[GGA-PBE] Bi3SbTe6, 2D sheet, +2.4% in-plane biaxial strain: theoretical E_gap = 0.66 eV
[MACE-MPA-0 (machine-learned potential)] CoMnNi6 [P4/mmm, No. 123], +3% isotropic strain within the (001) plane: mean atomic volume = 11.5 A^3/atom
[GLLB-SC] GaInSe2 [P-6m2, No. 187]: average electron effective mass = 0.13 m0
[GGA-PBEsol] GaIn3Sb4 [P-43m, No. 215]: ΔHf = -0.07 eV/atom